Computed values

With HSE06 on r2SCAN+rVV10 geometries, we obtain for a free-standing (011) film of 8 cation layers cut from polar orthorhombic (Pca21) HfO2 (polar axis c, with 3 × (O replaced by NH) on each face per 37 Å² cell) (remark: not checked against measurements; it may have no barrier to the lower form; sensitive to the arrangement of H; only metastable) a vacuum level on the side the polarization points toward minus that on the opposite side of -0.92 eV.